With DFT-r2SCAN, we obtain for anatase (TiO₂) a mass density of 3.88 g/cm³, a ΔE vs. competing phases of -152 meV/atom and a cohesive energy Ec of 6.77 eV atom⁻¹. Experimentally, it has a density of 3.9 g/cm³ (anatase, specific gravity) and a cohesive energy of 6.5625 eV per atom (anatase, 0 K).
With DFT-r2SCAN, we obtain for BaCoRuH6 (space group Cc) a highest magnetic moment on any atom of 2.06 Bohr magnetons, a Js of 0.00 T and an energy of the lowest non-ferromagnetic order relative to the ferromagnetic state of -15 meV per magnetic atom.
Calculations on orthorhombic ScMgIn (space group Cmmm, no. 65) with DFT-r2SCAN yield a G-modulus of 25 GPa and a Young's modulus of 66 GPa.
Calculations on Mg(OH)2·H2O (space group Cm) with vdW-DF-cx yield an E_f of -1.4 eV atom⁻¹.
With r2SCANh, we obtain for cubic Ra₂HgWO₆ (space group Fm3̄m, no. 225) a calculated smallest direct gap of 4.01 eV, a mass density of 10.00 g/cm³ and a ΔE vs. competing phases of 34 meV/atom.
Calculations on rhombohedral La₂Th₅O₁₃ (space group R3̄m, no. 166) with DFT-HSE06 yield a calculated band gap of 5.6 eV.
Calculations on monoclinic KMnF₄ (space group C2/c, no. 15) with DFT-r2SCAN yield a mass density of 3.30 g/cm³ and a cohesive energy Ec of 4.26 eV atom⁻¹.
With DFT-r2SCAN, we obtain for hexagonal Ta₃BeB₅ (space group P6̄2m, no. 189) a volume of 9 A^3/atom.